Computed values

We ran DSH on Sr<sub>2</sub>MnTe<sub>2</sub>F<sub>2</sub> [P-4m2, tetragonal] and found that its calculated largest energy gap near the Fermi level is 3.214 eV, its calculated energy separation between the highest filled and lowest empty states is 3.214 eV and its largest single-site spin moment (m<sub>max</sub>) is 4.613 μB.